## Tm11S14 (P-1)
DFT (r2SCAN) results
remark: 4f moments left out
net spin moment: 0.0 μB per atom

## BiLa2Li3O12Te2 (I4122, tetragonal)
DFT (r2SCAN) results
rigidity modulus: 56 GPa
E-modulus: 144 GPa

## Cu2La2O5 (Pbam, orthorhombic)
r2SCAN+U results
volumetric mass density: 7.17 g cm⁻³

## O7TiV2 (P1, triclinic)
r2SCAN+U, of the electrons alone, at long wavelengths results
real part of the refractive index: 2.502
n_max − n_min: 0.331

## GaGeSe (R-3m, rhombohedral)
r2SCAN+D4 results
volumetric mass density: 5.07 g cm⁻³

## Ga2Li2O5Zn (Cmc21, orthorhombic)
hybrid DFT (HSE06) results
calculated Eg: 4.1 eV

## Bi12Cs4Ga4SnZn6 (I-43m, cubic), temperature: 600, bands: hse06, doping: 19
Boltzmann transport with scattering in proportion to the density of states (r2SCAN's bands fitted to HSE06's, with spin-orbit coupling) results
n-type Seebeck coefficient S (10¹⁹ cm⁻³, 600 K, DOS-proportional scattering): -172 μV/K
p-type Seebeck coefficient S (10¹⁹ cm⁻³, 600 K, DOS-proportional scattering): 233 μV/K

## Li2Ni19O32Si6 (C2/m, monoclinic)
derived from harmonic phonons (r2SCAN, with PBEsol+U's Born charges) results
CV per unit volume at 298 K (r²SCAN, harmonic): 3.29 MJ/(m³·K)

## titania-II, (111) slab
DFT (r2SCAN) results
ionization potential (IP): 7.5 eV
expt.: TiO2 (anatase, I41/amd): ionisation energy = 7.3 eV (valence band maximum relative to vacuum)

## AgN4Pa3S2 (R3m, rhombohedral)
hybrid DFT (HSE06) results
electronic contribution to the dielectric constant: 8.06
lowest zone-centre optical mode frequency: 39 cm-1
top of the phonon spectrum at Γ with the LO–TO correction applied: 738 cm-1

## GePt2S6 (P-31m, trigonal), temperature: 300
r2SCAN+rVV10 results
max. principal κL (300 K, BTE, r2SCAN): 52.62 W m⁻¹ K⁻¹
isotope-pure κph at T = 300 K, averaged over directions (BTE, r2SCAN): 37.20 W m⁻¹ K⁻¹
proportion of heat-carrying phonon scattering due to four-phonon interactions in an r2SCAN BTE calculation at 300 K: 3.9 %
phonon mean free path at which the normalized cumulative κL reaches 0.5 (BTE with r2SCAN, T = 300 K): 132.4 nm
BTE-calculated LTC along the a axis at 300 K using r2SCAN: 52.62 W m⁻¹ K⁻¹
lattice thermal cond. κ_latt ∥ b (T = 300 K, r2SCAN, Boltzmann eq.): 52.62 W m⁻¹ K⁻¹

## half-Heusler PdSnTi
DFT (r2SCAN) results
bulk elastic modulus: 132 GPa